1. ZrTiPd (Cmcm): LDA (VWN) (remark: doubtful: it includes the strain energy of another functional's geometry) energy of mixing from Zr2Pd and Ti2Pd in the I4/mmm structure 41.91 meV/atom